Calculated properties

Task: estimate the r²SCAN+rVV10, against HSE06's band edges result for interstitial H in B5Se2S3 in R-3m.
Answer: donor energy level below the bottom of the conduction band 1.32 eV, acceptor ionisation energy (EA − EV) 1.34 eV, deepest defect energy level (above the VBM or below the CBM, whichever is closer) 1.32 eV and E_f(H_i⁺, EF = E_VBM) 1.35 eV

Q: What does r²SCAN, against HSE06's band edges give for a H interstitial defect in B7AsP6 in R3?
A: The donor energy level below the bottom of the conduction band is 0.99 eV, the deepest defect energy level (above the VBM or below the CBM, whichever is closer) is 0.96 eV, the acceptor ionisation energy (EA − EV) is 1.33 eV and the E_f(H_i⁺, EF = E_VBM) is 2.35 eV.

Q: What does r²SCAN, against HSE06's band edges give for Ni substituting for Cu in LiCuMgSnS4 in I-4?
A: The donor energy level below the bottom of the conduction band is 1.30 eV, the acceptor ionisation energy (EA − EV) is 2.27 eV, the deepest defect energy level (above the VBM or below the CBM, whichever is closer) is 1.07 eV, the acceptor-related photoluminescence band maximum ħω_max is 1.08 eV and the classical barrier for nonradiative carrier capture is 1.30 eV.

Task: estimate the r²SCAN, against HSE06's band edges result for interstitial H in LiMgAs in F-43m.
Answer: donor energy level below the bottom of the conduction band 0.81 eV, acceptor ionisation energy (EA − EV) 1.13 eV, deepest defect energy level (above the VBM or below the CBM, whichever is closer) 0.81 eV and E_f(H_i⁺, EF = E_VBM) 0.95 eV

Q: What does r²SCAN+rVV10, against HSE06's band edges give for a H interstitial defect in LiAgZnSnTe4 in I-4?
A: The donor energy level below the bottom of the conduction band is 0.45 eV, the acceptor ionisation energy (EA − EV) is 1.00 eV, the deepest defect energy level (above the VBM or below the CBM, whichever is closer) is 0.45 eV and the E_f(H_i⁺, EF = E_VBM) is 0.94 eV.

Q: What does r²SCAN+rVV10, against HSE06's band edges give for a H interstitial defect in CdI2-type germanium diiodide?
A: The donor energy level below the bottom of the conduction band is 1.49 eV, the acceptor ionisation energy (EA − EV) is 1.09 eV and the deepest defect energy level (above the VBM or below the CBM, whichever is closer) is 1.09 eV.

Task: estimate the r²SCAN+rVV10, against HSE06's band edges result for B substituting for C in T2-MgAl2C2.
Answer: donor energy level below the bottom of the conduction band 2.24 eV, acceptor ionisation energy (EA − EV) 0.63 eV, deepest defect energy level (above the VBM or below the CBM, whichever is closer) 0.63 eV, acceptor-related photoluminescence band maximum ħω_max 1.49 eV and classical barrier for nonradiative carrier capture 1.49 eV

Task: estimate the r²SCAN, against HSE06's band edges result for a H interstitial defect in Er6MgGe2S14 in P3 (remark: 4f levels left out).
Answer: donor energy level below the bottom of the conduction band 0.94 eV, deepest defect energy level (above the VBM or below the CBM, whichever is closer) 0.94 eV, acceptor ionisation energy (EA − EV) 2.09 eV and E_f(H_i⁺, EF = E_VBM) -0.41 eV

Task: estimate the r²SCAN, against HSE06's band edges result for a H interstitial defect in BeSiAs2 in Pca21.
Answer: donor energy level below the bottom of the conduction band 1.02 eV, deepest defect energy level (above the VBM or below the CBM, whichever is closer) 0.66 eV, acceptor ionisation energy (EA − EV) 0.66 eV and E_f(H_i⁺, EF = E_VBM) 1.42 eV

Q: What does r²SCAN+rVV10, against HSE06's band edges give for Pb substituting for Bi in Bi2MgS4 in C2/m?
A: The donor energy level below the bottom of the conduction band is 2.09 eV, the acceptor ionisation energy (EA − EV) is 0.19 eV and the deepest defect energy level (above the VBM or below the CBM, whichever is closer) is 0.19 eV.

Q: What does r²SCAN, against HSE06's band edges give for interstitial H in LaAuO2 in R-3m?
A: The donor energy level below the bottom of the conduction band is 0.98 eV, the acceptor ionisation energy (EA − EV) is 2.74 eV, the deepest defect energy level (above the VBM or below the CBM, whichever is closer) is 0.98 eV and the E_f(H_i⁺) at the VBM referenced to H2(g) is -0.88 eV.

Q: What does r²SCAN, against HSE06's band edges give for a H interstitial defect in Ga2Si2O7 in C2/c?
A: The donor energy level below the bottom of the conduction band is 1.17 eV, the acceptor ionisation energy (EA − EV) is 4.80 eV, the deepest defect energy level (above the VBM or below the CBM, whichever is closer) is 1.17 eV and the E_f(H_i⁺) at the VBM referenced to H2(g) is -2.43 eV.